Within DD-RSH-CAM, Ag on Si's site in beta-Si3N4 (space group P63/m) is found to have an emission width at 300 K (hole capture at charge -3) of 0.64 eV.
Within transition-state theory on r2SCAN+rVV10, the reaction O-H* + Hf(NMe2)4 → O-Hf(NMe2)3* + HNMe2 (Hf(NMe2)4 = tetrakis(dimethylamido)hafnium) at a full inhibitor layer of (dimethylamino)trimethylsilane (bound by SiMe3(NMe2) + H* → SiC3H9* + C2H7N; 0.7 per nm²) on methylated amorphous SiO₂ with 2.8 Si-CH₃/nm² and 1.4 OH/nm² (model of SiOCH) (supercell area 1.45 nm², p_gas = 10 Pa) (remark: not checked against measurements; from a constrained structure, not a true saddle; one patch of a glass that a learned potential made; the slab may have a lower form; the top may be a constrained point on the way into the layer; with estimated vibrations) is found to have a Arrhenius activation energy of the reaction from the adsorbed state (250 °C) of 0.62 eV, a log10 of the prefactor of the reaction from the adsorbed state in s⁻¹ (250 °C) of 9.9, a log10 of the rate constant of the reaction from the adsorbed state in s⁻¹ (250 °C) of 3.9, a log10 of the reverse rate constant in s⁻¹ (250 °C) of -0.9 and a log10 of the reaction probability per collision (250 °C) of -8.0.
Within r2SCAN with HSE06 band edges, Au on Ga's site in β-Ga2O3 (space group C2/m) (on the 4i site with 6 O neighbours at a mean 2.00 Å) (remark: spin-orbit coupling matters here, and is left out; less sure for a partly filled d or f shell; the host's gap may be too narrow) is found to have a transition level above valence band (+2/+1) of 1.46 eV, a transition level below conduction band (+2/+1) of 2.73 eV, a transition level above valence band (+1/0) of 2.26 eV, a transition level below conduction band (+1/0) of 1.93 eV, a transition level above valence band (0/-1) of 3.27 eV and a transition level below conduction band (0/-1) of 0.92 eV.
Within r2SCAN+rVV10//rev-vdW-DF2, the reaction MoF5* + SiH3* → MoF4* + SiH3F* on Si-terminated tetragonal MoSi2(112) (remark: the same calculation in rev-vdW-DF2 missed its lab check; no saddle, as the path falls straight to the products; further bonds break past the saddle) is found to have an energy of the proposed path's top above the separately adsorbed reactants of 0.84 eV.
Within r2SCAN with semicore states, an O atom (bonded to 1 In, 1 Ga and 1 Zn at 1.88 to 2.09 Å) in InGaZnO₄ (amorphous, low density, 4.75 g/cm³) (quenched structure 1, no defects) (remark: such values missed their lab check; a learned potential made the glass) is found to have a quadrupole coupling C_Q of ¹⁷O of 4.58 MHz.
TiSi (space group Pnma) (0.2 at.% excess Si) was studied in RPBE + transition-state theory with r2SCAN vibrations (remark: the same calculation in r2SCAN missed its lab check on diffusion in compounds; leaves out a mechanism that could be faster; a lower path may exist), where its Arrhenius activation energy at 300 °C of the net-transport (not tracer) diffusivity of Si (along b) equals 2.54 eV, its log10 of the net-transport (not tracer) diffusivity of Si in cm²/s at 100 °C (along b) equals -40.0, its log10 of the net-transport (not tracer) diffusivity of Si in cm²/s at 300 °C (along b) equals -28.0 and its log10 of the net-transport (not tracer) diffusivity of Si in cm²/s at 400 °C (along b) equals -24.7.
Within r²SCAN, antipolar orthorhombic (Pbca) ZrO2 with Al on 3.12% of the cation sites, Y on 3.12% of the cation sites and compensating vacancies on 1.56% of the O sites (stress-free, one quasi-random Zr30AlYO63 cell) (remark: not checked against measurements) is found to have a shortest edge of the pseudocubic cell of 5.050 Å, a middle edge of the pseudocubic cell of 5.106 Å and a longest edge of the pseudocubic cell of 5.261 Å.
Within r2SCAN+rVV10, the reaction Ru(dmbd)(CO)3 → C9H9O3Ru* + H* (by C-H scission; Ru(dmbd)(CO)3 = tricarbonyl(2,3-dimethylbutadiene)ruthenium) on clean Pt(111) (supercell area of 1.07 nm²) (remark: its electronic state is in doubt) is found to have a C-H distance at the transition state (a bond that the reaction breaks) of 1.53 Å and a lower bound on the transition state's imaginary frequency of 751 cm-1.
the removal of one fluorine atom from an isolated WHF molecule to leave WH was studied in ωB97M-V//ωB97X-D3(BJ) (remark: not checked against measurements), where its bond dissociation energy at 0 K equals 5.71 eV.
Sulfur on the oxygen site (S_{O}) in hafnon (hafnium orthosilicate) was studied in G₀W₀@r2SCAN + r2SCAN relaxation energies (remark: a charge may not be stable; the host's gap may be too narrow; not converged with the cell's size; not checked against measurements), where its transition level above valence band (+2/+1) equals 2.15 eV.
Within HSE06 on r2SCAN+rVV10 geometries, monoclinic (P21/c) ZrO2 with Ga on 12.5% of the cation sites and compensating vacancies on 3.12% of the O sites (stress-free, one quasi-random Zr28Ga4O62 cell) (remark: not checked against measurements; the polar phase is strongly distorted) is found to have a highest filled level relative to the polar Pca21 phase's (aligned at the anions) of 0.00 eV and a lowest empty level relative to the polar Pca21 phase's (aligned at the anions) of -0.19 eV.
Within RPBE on rev-vdW-DF2 geometries, one Mn atom on defect-free freestanding single-layer 1H-TaS₂ (remark: the same calculation in r2SCAN+rVV10 missed its lab check) is found to have a binding energy (at its deepest site, against the free atom, positive if bound) of 2.99 eV and an energy relative to the free atom (at the transition state for passing through) of 0.32 eV.
Ti solute at the Σ3 (111)[11̄0] STGB in fcc Al (one solute per 0.83 nm² of boundary area) was studied in GGA-PBEsol (remark: the same calculation in r2SCAN missed its lab check; may depend on the cell's size), where its segregation energy from a substitutional site in bulk Al (negative if bound) (most stable site) equals -0.03 eV.
magnesium- and titanium-codoped wurtzite Al₀.₆₇Sc₀.₃₃N, with 4.17% and 4.17% of cation sites occupied, respectively (zero external stress, random alloy modelled by one Al₂₈Sc₁₆Ti₂Mg₂N₄₈ SQS) was studied in r2SCAN+rVV10, where its volume per cation site equals 23.31 Å³, its c/a ratio equals 1.517 and its mean internal parameter u equals 0.3976.
Within PBEsol with a finer k-mesh on r2SCAN+rVV10 geometries, a short-circuited Ru(0001)/Hf₀.₅Zr₀.₅O₂(111)/Ru(0001) capacitor with a polar Pca2_1 film (6 cation planes thick, ordered alloy, hcp Ru strained to fit the film, abrupt single-domain model, polarization counted from cubic fluorite, polarized from bottom to top, with one O vacancy just above cation plane 5 from the bottom (by its place in the cubic fluorite), on a site that is fourfold in the bulk, one per 45 Å², neutral cell) (remark: not checked against measurements) is found to have a vacancy formation energy (relative to O2 at 0 K, uncorrected) of 5.63 eV.
Within transition-state theory on optB88-vdW//r2SCAN+rVV10 (no better than guessing on published processes), the initial uptake of bis(cyclopentadienyl)ruthenium after the inhibitor pyridine (100 Pa; a full layer wherever it stays) on bare TiN(100) versus amorphous Si3N4 with 4.3 NH2 and 4.3 NH per nm² (precursor at 10 Pa) (remark: r2SCAN+rVV10 missed its lab check on sticking probabilities; first steps on ideal surfaces, not a film's selectivity; one patch of a glass that a learned potential made; the slab has a lower form; this approach missed its lab check on selectivity; uptake on TiN(100) may be too low) is found to have a log10 of the uptake rate on TiN(100) over that on Si3N4 (150 °C) of -22.4, a log10 of the uptake rate on TiN(100) over that on Si3N4 (250 °C) of -17.9 and a log10 of the uptake rate on TiN(100) over that on Si3N4 (350 °C) of -14.9.
Within r2SCAN+rVV10, EtOH adsorbed on bare bixbyite Y2O3(111) (coverage 0.52 per nm², intact) (remark: at best metastable, as a reacted form is lower in r2SCAN+rVV10) is found to have a shortest bond from adsorbate O to surface Y of 2.44 Å, a shortest bond from adsorbate H to surface Y of 2.36 Å, a shortest hydrogen bond (O-H···O, from the adsorbate's H to the acceptor) of 1.53 Å and a largest change in O-H bond length on adsorption of 0.086 Å.
Within r2SCAN+rVV10, an antipolar Pbca HfO₂ (211) slab in vacuum (5 cation layers) (indices based on a 10.0 × 5.2 × 5.0 Å unit cell, bare surfaces) (remark: not checked against measurements) is found to have a mean cation Bader charge in cation layer 1 (counted from the surface, mean of both faces) of 2.64 e, a mean cation Bader charge in cation layer 2 (counted from the surface, mean of both faces) of 2.66 e and a mean cation Bader charge in cation layer 3 (counted from the surface, mean of both faces) of 2.66 e.
Tantalum on the yttrium site (Ta_{Y}) in YAl₃N₄ (space group Cm) (alloy with ordered site occupancies) was studied in DD-RSH-CAM, where its emission width at 300 K (hole capture at charge +1) equals 0.64 eV.
Within HSE, V_O in a-In-Zn-O (In:Zn = 1:1) (EF = E_CBM, μ = ½E(O₂)) (remark: a learned potential made the glass; not checked against measurements) is found to have a standard deviation over sites of the formation energy (charge +2) of 0.66 eV.
Within r²SCAN, polar orthorhombic (Pca21) HfO2 with Mg on 6.25% of the cation sites and compensating vacancies on 3.12% of the O sites ((001) film at 0% biaxial strain, one quasi-random Hf30Mg2O62 cell, single domain, axis 1 the long one and 3 along the polarization as counted from fluorite) (remark: not checked against measurements) is found to have a piezoelectric constant e33 of -0.75 C/m², a piezoelectric constant e31 of -1.07 C/m², a piezoelectric constant e32 of -1.07 C/m², a piezoelectric constant e15 of -0.06 C/m² and a piezoelectric constant e24 of 0.62 C/m².
Within rev-vdW-DF2, the elementary step SiH₃SiH₂* + * → SiH₃* + SiH₂* on Mo(321) (remark: the barrier may be far too high, as the path may not begin at the reactant's lowest pose) is found to have a Si-Si distance in the transition state (breaking bond) of 2.89 Å, a magnitude of the transition state's imaginary frequency (rigid slab) of 56 cm-1, a net Bader charge on the adsorbate in the transition state of -0.74 e and a zero-point correction to the forward barrier of -0.01 eV.
The nearest metal to an H on metal at interstitial H (charge -1) in amorphous phase of In-Ga-Zn-O with 1:2:1 cation stoichiometry was studied in HSE06 ΔSCF on r2SCAN geometries (remark: not checked against measurements; a learned potential made the glass; most sites include a lasting rearrangement of the glass; most sites probably have a lower form), where its scatter (1σ) of the core-level Ga 2p binding-energy shift (over 5 sites where that is Ga) equals 0.33 eV and its scatter (1σ) of the core-level Zn 2p binding-energy shift (over 8 sites where that is Zn) equals 0.26 eV.
The band of the wag of AsH2 bonded to Si (one mode per cell) at the reacting site after the step AsH3(g) → AsH2* + H* (at the two atoms of one dimer (bare Si and bare Ge)) on bare Si(001) slab with the (2×1) reconstruction (simulation cell of 2.4 nm²) was studied in rev-vdW-DF2 (remark: not checked against measurements; the product may have lower forms), where its infrared intensity (per cell, field normal to the surface) equals 5.4 km/mol.
Within r²SCAN, the Σ7 (321)[-111] symmetric tilt grain boundary in rock-salt TiC is found to have a radius of the largest interstitial hole, to the nearest nucleus of 2.09 Å.
Within r²SCAN, zinc- and tantalum-codoped wurtzite GaN, with 33.3% and 16.7% of cation sites occupied, respectively (zero external stress, random alloy modelled by one Ga₂₄Zn₁₆Ta₈N₄₈ SQS, no domain walls) (remark: not checked against measurements) is found to have a piezoelectric constant e33 of 1.24 C/m², a piezoelectric constant e31 of -0.38 C/m², a piezoelectric constant e15 of -0.15 C/m² and a piezoelectric constant e31,f of a clamped film of -0.88 C/m².
tin-doped Hf₀.₅Zr₀.₅O₂ in the polar Pca2_1 phase, Sn on 12.5% of cation sites (stress-free boundary conditions, one quasirandom Hf₁₄Zr₁₄Sn₄O₆₄ simulation cell, whole-cell polarization switching that swaps polar and spacer layers) was studied in r2SCAN+rVV10, where its mean travel of the anions relative to the cations equals 0.536 Å and its effective charge of an anion over its travel equals -1.93 e.
The vacancy–phosphorus complex (V_{C}–P_{C}) in 4H-carborundum (4H polytype, charge 0, spin 1/2, on the hexagonal site of C and the quasi-cubic site of C, about Cs symmetry, nucleus: C with 4 Si at 1.86 to 1.90 Å, 1.9 Å from the atom with the most spin, mean of 2 alike) was studied in DD-PBE0 on HSE06 geometries (remark: this charge is never the stable one), where its isotropic ¹³C hyperfine coupling a equals 4.91 MHz, its axial ¹³C hyperfine coupling b (A∥ = a + 2b) equals 1.66 MHz and its net spin on the atom (in its Voronoi cell) equals 0.015 electrons.
The reaction P (adatom) + Si (top layer) → P (top layer) + Si (adatom) (incorporation of an adatom) on clean strained Si(001)-(2×1), ε∥ = +1.5% (surface supercell of 2.44 nm²) was studied in RPBE//r2SCAN+rVV10 (remark: not checked against measurements), where its incorporation energy (negative if favourable) equals -0.30 eV.
Within LDA on r2SCAN geometries, 1/3[11̄00](0001) slip in beryllia (space group P6₃mc) (glide set, biaxially stretched by 2% parallel to the slip plane) (remark: not checked against measurements) is found to have a unstable stacking fault energy (relaxed only along the normal) of 1610 mJ/m² and a fault energy after the whole slip (relaxed only along the normal) of 90.9 mJ/m².
the aqueous cleavage of the Si-N bond of Si(NH2)3-NH2 (a cluster model of silicon nitride) by HF with H3PO4 (3 further explicit waters, etchant at 1 mol/L, its parts already together, associative path) was studied in LC-ωPBE-D3(BJ)/SMD//B3LYP-D4 (remark: this method missed its lab check), where its Gibbs energy of the reactant complex relative to the separated reactants (25 °C) equals -42.0 kJ/mol, its Gibbs energy of the first transition state relative to the separated reactants (Si-F forms, 25 °C) equals -13.1 kJ/mol, its Gibbs energy of the first intermediate relative to the separated reactants (adduct, 25 °C) equals -100.7 kJ/mol, its Gibbs energy of the second intermediate relative to the separated reactants (adduct, 25 °C) equals -91.8 kJ/mol, its Gibbs energy of the third transition state relative to the separated reactants (Si-O forms and H transfer, 25 °C) equals -68.7 kJ/mol and its Gibbs energy of the third intermediate relative to the separated reactants (adduct, 25 °C) equals -145.8 kJ/mol.
Within HISS, substitutional N on the O site in amorphous In-Zn-O (In:Zn = 1:3) (substituting for O that had Zn neighbors at 1.96, 1.96 and 1.99 Å and one In at 2.18 Å, Fermi energy at the conduction band edge, with respect to ½N₂ and ½O₂) (remark: a learned potential made the glass; not checked against measurements, and a related check on crystals missed; a single hole may be bound too weakly; one site in one model; may include the glass's own relaxation) is found to have a formation energy (charge 0) of 4.92 eV.